{"formula": "InAlN2", "sg": "P3m1", "case": "(11-20) surface, film thickness 6.6 Å", "xc": "DFT (PBEsol)", "surface formation energy [J/m^2]": 1.52}
{"formula": "V2NbWO8", "sg": "Imm2", "xc": "DFT (PBEsol)", "mass density [g/cm3]": 6.592, "avg. NN distance rNN [angstrom]": 1.947, "lattice parameter along the a axis [angstrom]": 6.625, "unit-cell parameter b [angstrom]": 6.662, "c [angstrom]": 5.783, "average distance between V and its 6 nearest neighbours [angstrom]": 1.975}